HSE06 (relaxed in HSE06) + transition-state theory with r²SCAN prefactors gives one F atom replacing one O atom in a-InGaZnO$_{4}$ cooled at a rate of 270 K ps⁻¹ (averaged across sites) (remark: a learned potential made the glass; not checked against measurements; a lower hop is often missed; one hop doesn't show how mobile it is; leaves out hops that are too fast for the theory, which lowers the mean) a log₁₀(k/s⁻¹) for the lowest-barrier F hop to another site, q = +1, 100 °C of -5.6, a log₁₀(k/s⁻¹) for the lowest-barrier F hop to another site, q = +1, 250 °C of -0.2 and a log₁₀(k/s⁻¹) for the lowest-barrier F hop to another site, q = +1, 400 °C of 2.8.